α-cristobalite SiO2(101) with 4.9 single silanols per nm², surface O atom (bonded to Si, and to Zr of the adsorbate; 0.1 Å above the adsorbate-free surface's top heavy atom) beside reacted ZrCp(NMe2)3 (turned into C11H24N3Zr (with H from the slab, on O)), coverage 0.61 per nm² by r²SCAN+rVV10 (remark: other products may be lower) => O-Si bond distance 1.59 Å, O–Zr bond length to the adsorbate 2.06 Å